First-principles data

With r2SCAN, we obtain for the (213) surface of Rh2FeSn [I4/mmm] a work function φ of 4.36 eV.

Calculations on a (2 1 0)-oriented surface of E-phase TiNiSi (spin-restricted) with r2SCAN yield a work function φ of 4.61 eV.

Calculations on a (1 1 1)-oriented surface of α-TiAu with r2SCAN yield a work function φ of 4.08 eV.

With r2SCAN, we obtain for a (1 0 2)-oriented surface of TaIr3Al2 [P4/mmm] a work function φ of 4.69 eV.

With r2SCAN, we obtain for the (331) surface of Heusler Au2ZrIn [Fm-3m] a work function φ of 4.55 eV.

Calculations on a (1 0 1)-oriented surface of NdRh2P2 [P4/nmm] with r2SCAN yield a work function φ of 2.97 eV.

Calculations on a (1 5 1)-oriented surface of MnNi5 [Cmmm] with r2SCAN yield a work function φ of 4.51 eV.

Calculations on a (3 1 1)-oriented surface of HfTc2Sb [Fm-3m] with r²SCAN+rVV10 yield a work function φ of 4.03 eV.

With r²SCAN+rVV10, we obtain for the (105) surface of Ta3Nb2 [I4/mmm] a work function φ of 4.82 eV.

With r²SCAN+rVV10, we obtain for a (01-15)-oriented surface of SrMg6Al2 [R-3m] a work function φ of 3.85 eV.

With r2SCAN, we obtain for a (0 0 1)-oriented surface of ScCoSi [P4/nmm] a work function φ of 3.27 eV.

With r2SCAN, we obtain for a (1 1 0)-oriented surface of CuCdIn4 [P4/mcc] a work function φ of 4.30 eV.

With r2SCAN, we obtain for a (0 0 1)-oriented surface of ZrCoBC [P4/nmm] a work function φ of 4.10 eV.

Calculations on a (10-11)-oriented surface of YRh2 [P63/mmc] with r²SCAN+rVV10 yield a work function φ of 3.36 eV.

Calculations on the (170) surface of GdPtZn2 [Cmcm] with r2SCAN yield a work function φ of 3.35 eV.

With r2SCAN, we obtain for a (10-14)-oriented surface of Y4TeS2 [R-3m] a work function φ of 2.90 eV.

With r2SCAN, we obtain for a (0 1 1)-oriented surface of Ca2Pd3 [Cmce] a work function φ of 3.10 eV.

With r2SCAN, we obtain for a (1 0 -1)-oriented surface of U2Pt3Al [C2/m] a work function φ of 3.44 eV.

With r2SCAN, we obtain for the (112) surface of Fe3Ir8 [C2/m] a work function φ of 5.02 eV.

With r²SCAN+rVV10, we obtain for a (11-20)-oriented surface of Hf5NiSb3 [P63/mcm] (spin-restricted) a work function φ of 4.18 eV.

Calculations on the (111) surface of NaLiBi2 [P4/mmm] with r2SCAN yield a work function φ of 3.65 eV.

With r2SCAN, we obtain for a (3 3 1)-oriented surface of Heusler Ni2NbAl (spin-restricted) a work function φ of 4.47 eV.

With r2SCAN, we obtain for a (1 1 2)-oriented surface of Sr2FeIrO6 [P-1] a work function φ of 5.04 eV.

Calculations on a (1 1 1)-oriented surface of L12 Fe3Ni with r2SCAN yield a work function φ of 4.91 eV.